orthorhombic PtSi, magnesium-for-platinum substitution, 1 in every 16 substituted by hybrid DFT (HSE06) -> density of states within about 0.4 eV of the Fermi level 0.200 states/eV per atom
tetragonal AsIn6Sb5 in P4mm, neutral antisite arsenic on the antimony sublattice (site 2 of 5), pure-element reservoirs, 24-atom supercell by rMS-RPBEl (remark: doubtful: it includes the strain energy of another functional's geometry) -> formation energy 0.1 eV
AsRu6Ti5, film with its surfaces parallel to the (001) planes, slab thickness of about 13 Å, indexed in the ordered cell, Ti atoms nearest the surface replaced with Mn by HSE12s -> calculated band gap 0.0 eV
orthorhombic AlPd4Ti3 in Pmma, neutral titanium vacancy (site 3 of 3), 32-atom host supercell by DFT (r2SCAN) -> density of states within about 0.4 eV of the Fermi level 0.748 states/eV per atom, spin polarisation near the Fermi level 26.44 %, net spin moment of the cell 8.858 μB, largest spin moment on one atom 0.822 μB
triclinic Mg2Pd8Pt3 in P-1, (010) surface plane, 17.7 Å thick by hybrid DFT (HSE06) (remark: doubtful: it includes the strain energy of another functional's geometry) -> surface energy 1.6 J/m2
Au2Zn2In in P4/mbm, (100) surface, 3.9 Å film by DFT (r2SCAN) (remark: doubtful) -> work function 4.3 eV
rhombohedral AgCs3K2Sb2 in R-3m by SevenNet-l3i5 (machine-learned potential) -> shear modulus (Hill average) 5.42 GPa, Young's modulus (Hill average) 13.67 GPa, elastic constant C11 21.90 GPa, elastic constant C12 7.42 GPa, elastic constant C13 3.53 GPa, elastic constant C33 15.61 GPa
tetragonal GaGeMn in P4/nmm, indium-for-gallium substitution, 1 in every 8 substituted by hybrid DFT (HSE06) -> density of states within about 0.4 eV of the Fermi level 0.268 states/eV per atom, spin polarisation near the Fermi level 0.31 %, net spin moment of the cell 30.36 μB, largest spin moment on one atom 4.039 μB
rhombohedral Al2LaY4 in R-3m, (11-20) surface plane, 8.0 Å thick by DFT (r2SCAN) -> surface energy 1.1 J/m2
cubic Mg2RhZr in F-43m, cadmium-for-magnesium substitution (next to 4 Mg and 4 Zr), 1 in every 16 substituted by vdW-DF2 -> density of states within about 0.4 eV of the Fermi level 0.828 states/eV per atom
monoclinic Ge5Sc10Ta in C2/m, closely spaced dopants by DFT-LDA -> density of states within about 0.4 eV of the Fermi level 0.878 states/eV per atom
1T-HfTe2, germanium-for-tellurium substitution, 1 in every 18 substituted by rev-vdW-DF2 -> substitution energy 2.2 eV
orthorhombic ordered Si1.5Ge0.5C in Pmn2_1, (100) surface plane, 7.8 Å thick by hybrid DFT (HSE06) -> calculated smallest direct gap 0.880 eV
monoclinic Bi2In3Sr2 in C2/m, (100) surface plane, 11.2 Å thick by DFT (PBEsol) -> surface energy 0.5 J/m2
monoclinic Al4NiPt4Ru3 in Cm by hybrid DFT (HSE06) -> density of states within about 0.4 eV of the Fermi level 0.493 states/eV per atom
WFePt2 in P4/mmm, Mo substituting for W, 1 in 8 by DFT (PBEsol) -> density of states within about 0.4 eV of the Fermi level 0.695 states/eV per atom, spin polarisation near the Fermi level -29.04 %, net spin moment of the cell 26.46 μB, largest spin moment on one atom 2.962 μB
rhombohedral Au2Sn3 in R-3c by r²SCAN-L (remark: doubtful: it includes the strain energy of another functional's geometry) -> formation energy 0.0 eV/atom
Bi4STe5 in Cm by HSE06+D3 -> mean distance from Te to its 3 nearest neighbours 3.109 Å
CuCd2InSe4 in Cm, (010) surface, 4.2 Å film by DFT (PBEsol) -> ionization potential 5.2 eV
trigonal AsIn6N2P3 in P3m1, selenium-for-phosphorus substitution (site 1 of 3), 1 in every 9 substituted by SG4 -> calculated gap between filled and empty levels 0.000 eV
rock-salt HfC in Fm-3m, Ni substituting for Hf, 1 in 16 by MS-PBEl -> density of states within about 0.4 eV of the Fermi level 0.172 states/eV per atom
hexagonal SeTeTlY in P-6m2, (11-20) surface plane, 8.4 Å thick by HSEsol -> calculated band gap 2.2 eV
triclinic Mo3S3Te5V in P1, tantalum-for-molybdenum substitution (site 1 of 3), 1 in every 6 substituted by mBEEF (remark: doubtful: it includes the strain energy of another functional's geometry) -> substitution energy -0.6 eV
monoclinic Cu2In2SSe4Zn in Cm by DFT (r2SCAN) -> volume 24 Å³/atom
rhombohedral Al2AsIn4P3Sb2 in R3 by MS0 (remark: doubtful: the gap is so narrow that the bands may be inverted) -> hole mass (harmonic mean over directions) 0.140 m_e
tetragonal Li4O5U in I4/m, (110) surface plane, 9.5 Å thick by hybrid DFT (HSE06) -> electron affinity 2.3 eV
Ca3Ag2Zn in P4/mmm, Sc substituting for Ca (next to 4 Ag and 4 Zn), 1 in 12 by N12 (remark: doubtful: it includes the strain energy of another functional's geometry) -> substitution energy -0.1 eV
hexagonal Au3Cu in P6_3/mmc, (10-10) surface plane, 9.7 Å thick by WC -> work function 5.1 eV
CdHg3ZnTe5 in C2, Al substituting for Hg (site 2 of 3), 1 in 9 by DFT (r2SCAN) -> lattice constant a 6.454 Å, lattice constant b 32.55 Å, lattice constant c 4.588 Å, mean distance from the doped site to its 4 nearest neighbours 2.651 Å, change in volume per atom -0.097 %
Au2Zn4Zr3, film with its surfaces parallel to the (001) planes, thickness ≈ 14 Å, indexed as {10-11} in the underlying hexagonal cell, Mg substituted for the outermost Zn by DFT (r2SCAN) -> work function 3.7 eV
monoclinic N6Zn in C2 by TPSS -> calculated widest gap near the Fermi level 4.022 eV, calculated gap between filled and empty levels 4.022 eV
Ni3AgCu2Sn2 in P-4m2 by DFT (PBEsol) -> density of states within about 0.4 eV of the Fermi level 0.515 states/eV per atom